First-principles data

Hf2Zr2CN3 (P-3m1), neutral Zr vacancy, 32-atom cell, from the pure elements / GGA-PBEsol / formation energy: 5.25 eV
(100)-oriented ordered Cd₀.₂Zn₀.₈Te surface (I4̄m2), 8.9 Å thick film / HSE / calculated band gap: 2.40 eV
(001)-oriented orthorhombic LaScO₃ surface, 8.6 Å thick film / GGA-PBE / electron affinity: 1.90 eV
Be4HfTi3Si4 (P2/m) / GGA-PBE / density of states within about 0.4 eV of the Fermi level: 0.277 states/eV per atom
WVC₂ (tungsten vanadium carbide) (Pmm2), boron incorporated on the carbon sublattice (next to 4 V and 2 W), with 12.5% boron / r²SCAN / density of states within about 0.4 eV of the Fermi level: 0.713 states/eV per atom
CaMgC₄ (calcium magnesium carbide) (Cm), (010) facet, 3.7 Å thick film / HSE06@PBE / ionization energy: 7.60 eV
NbSe₂ (niobium selenide), ultrathin sheet, at an in-plane biaxial strain of -0.75% / GFN1-xTB (tight binding) / density of states within about 0.4 eV of the Fermi level: 1.054 states/eV per atom
Sn₃SSe₅ (Cm), ultrathin sheet, number of layers: 1 / rev-vdW-DF2 (remark: doubtful) / electron affinity: 5.37 eV
Al₃Ga₃Sb₂As₄ (P3m1) / r2SCAN+D3(BJ) (remark: doubtful: it includes the strain energy of another functional's geometry) / energy of mixing from Ga3SbAs2 and Al3SbAs2 in the P3m1 structure: 3.443 meV/atom
BaPbS₂O₆ (P2₁/m) / MS2 (remark: doubtful: it includes the strain energy of another functional's geometry) / energy of mixing from PbSO3 and BaSO3 in the Pnma structure: 4.168 meV/atom
intermetallic NbRu₂Ti (Fm3̄m) / GGA-PBE / mean Fermi velocity: 3.429 10⁵ m/s
ordered Sn₀.₂Si₀.₈C (R3m) / GGA-PBE / calculated widest gap near the Fermi level: 1.070 eV / calculated gap between filled and empty levels: 1.070 eV
MnCo3 (Pmmm) / MEAM (force field) / bulk modulus: 187 GPa
Nb₄N₅ (niobium nitride) (I4/m), (001) facet, 6.4 Å thick film / GGA-PBEsol (remark: doubtful: it includes the strain energy of another functional's geometry) / surface energy: 1.47 J/m2
Si₆CN₇ (Pm), small pair separation / GGA-PBEsol / largest spin moment on one atom: 0.378 μB / interaction energy of the pair (negative for attraction): 0.058 eV
rutile TiO2 (P42/mnm), neutral H interstitial, 24-atom cell, Ti-rich / PET-OMAD-S (machine-learned potential) / formation energy: 0.10 eV